First-principles data

| Formula | System | Functional | Remark | Result |
|---|---|---|---|---|
| hydroxylated (-111) surface of monoclinic HfO2, bearing 2.3 terminal and 2.3 bridging OH groups per square nanometre | reaction O-H* + Mn(iPr-amd)2 → O-Mn(iPr-amd)* + HiPr-amd (first ligand exchange; iPr-amd = N,N'-diisopropylacetamidinato), 1.31 nm² slab cell | r2SCAN+rVV10 | - | ZPE shift of the initial-state adsorption energy (before reaction) 0.00 eV; zero-point vibrational energy (ZPVE) correction to the reaction energy between separated reactants and separated products 0.05 eV |
| (110) facet of ZnF2 | ligand transfer F* + AlCl2(CH3) → Cl* + AlFCl(CH3), which hands Cl to a top Zn atom (originally bonded to 5 F), lateral cell area of 1.65 nm² | r2SCAN+rVV10 | - | zero-point energy change upon adsorption prior to reaction 0.04 eV; zero-point vibrational energy correction to the overall reaction energy, separated reactants to separated products 0.00 eV |
| bare Si(001)-2×1 | reaction Ge2H6(g) → Ge2H5* + H* (dissociative adsorption) at facing atoms of two dimer rows (bare Si and bare Si), periodic cell with a 2.36 nm² cross section | r2SCAN+rVV10 | - | ZPE(adsorbed pre-reaction complex) − ZPE(separated reactants) 0.00 eV |
| hydroxylated α-cristobalite SiO2(101) (single silanols, 4.9 OH/nm²) | reaction Al-O-H* + Zr(NMe2)4 → Al-O-Zr(NMe2)3* + HNMe2 (next cycle's ligand exchange; following O-H* + AlMe3 → O-AlMe2* + CH4 and then O-AlMe2* + H2O → O-AlMe(OH)* + CH4 and then O-AlMe(OH)* + H2O → O-Al(OH)2* + CH4; the grafted Al is bonded to one O and one OH of the surface), periodic cell with a 1.63 nm² cross section | r2SCAN+rVV10 | includes a rearrangement of the surface; the starting surface has a lower form | ZPE(adsorbed pre-reaction complex) − ZPE(separated reactants) 0.07 eV |
| LiF(100) | ligand transfer F* + CH3COCl → Cl* + CH3COF, which hands Cl to a top Li atom (originally bonded to 5 F), 1.18 nm² cell | r2SCAN+rVV10 | - | zero-point energy change upon adsorption prior to reaction 0.02 eV; zero-point vibrational energy correction to the overall reaction energy, separated reactants to separated products 0.02 eV |
| Ge(100)-(2×1), with one Br on each dimer atom | etch step (*Ge)2(*GeBr)GeBr + F2(g) → (*Ge)2GeBrF + *GeBrF (F2 breaking the Ge-Ge dimer bond), 1.28 nm² cell | r2SCAN+rVV10 | - | zero-point energy term in the adsorption energy of the pre-reaction complex 0 eV; zero-point term in the energy of reaction, referenced to the separated reactants 0.05 eV |
| fluorinated m-ZrO2 (-111) surface with 18.0 F per nm² | etch step HBr(g) → Br (on 1 Zr) + H (on 1 O), with the surface's Zr-F and Zr-F formed, and O-Zr and Zr-F parted (HBr splitting its H-Br bond, starting over Zr and O), periodic slab with a lateral area of 1.33 nm² | r2SCAN+rVV10 | the surface is metastable, as it has a lower form | zero-point energy term in the adsorption energy of the pre-reaction complex 0.04 eV; zero-point term in the energy of reaction, referenced to the separated reactants 0.14 eV |
| NiCl2(10-14) | ligand transfer Cl* + Ga(CH3)3 → CH3* + GaCl(CH3)2, which hands CH3 to a top Ni atom (originally bonded to 5 Cl), 1.44 nm² cell | r2SCAN+rVV10 | - | zero-point energy change upon adsorption prior to reaction 0.01 eV |
| pristine Co(0001) surface | reaction Si2H6 → SiH3* + SiH3* (dissociative adsorption), 0.84 nm² slab cell | r2SCAN+rVV10 | - | ZPE shift of the initial-state adsorption energy (before reaction) -0.08 eV; change in the product's energy relative to the separated reactants on including ZPE -0.06 eV |
| H/InN(0001), with the reaction site excluded from the H coverage | reaction NH3(g) + Cl* → NH2* + HCl(g) (exchange with a surface group; the molecule's H atom bonds to the surface group's Cl atom, and the rest of the molecule stays on the surface) at a surface In atom, H coverage of 3/4 monolayer, adjacent In-H group, surface supercell of 1.30 nm² | r2SCAN+rVV10 | - | ZPE shift of the initial-state adsorption energy (before reaction) 0.12 eV; zero-point vibrational energy (ZPVE) correction to the reaction energy between separated reactants and separated products -0.06 eV |
| hydroxylated α-Al2O3(0001), with 15.3 bridging OH per nm² | reaction O-H* + Al2Cl6 → O-Al2Cl5* + HCl (first ligand exchange), 1.37 nm² cell | r2SCAN+rVV10 | a bond of the adsorbed molecule has already changed | ZPE(adsorbed pre-reaction complex) − ZPE(separated reactants) 0.05 eV |
| NH2/NH-terminated β-Si3N4(0001) (6.0 NH2/nm², 6.0 NH/nm²) | etch step (*N)2(*NH)Si(CH3) + HCl(g) → (*N)2(*NH)SiCl + CH4(g) (HCl replacing CH3), periodic slab with a lateral area of 1.50 nm² | r2SCAN+rVV10 | a proton is already shared or passed in the adsorbed state | zero-point energy term in the adsorption energy of the pre-reaction complex 0.14 eV |